Simulation summary

| Formula | Case | Method | Remark | Result |
|---|---|---|---|---|
| Ge(100)-(2×1), with one H on each dimer atom | reaction Ge-H* + InMe3 → Ge-InMe2* + CH4 (ligand exchange on a hydrogen-ended surface), 1.28 nm² cell | transition-state theory on HSE06-D3(BJ)//r²SCAN+rVV10 | not checked against measurements | log10 of the rate constant in s⁻¹ from the adsorbed state at 300 °C 4.8; log10 of the rate constant in s⁻¹ from the adsorbed state at 400 °C 5.9 |
| amorphous form of AlOF | top Al atom (originally bonded to 4 F and 2 O) carrying 3 Me2amd (the surface has 3 F fewer; Me2amd = N,N'-dimethylacetamidinate), rebuilt surface, 1.39 nm² simulation cell | r²SCAN+rVV10 | a state may be metastable; one site of one small amorphous model | Bader net atomic charge (NAC) of Al 2.57 e; total ligand charge by Bader partitioning -2.44 e; outward displacement of the Al atom 3.16 Å; d_min(Al–surface) 1.90 Å; remaining surface coordination of the Al atom, ligands excluded 2 |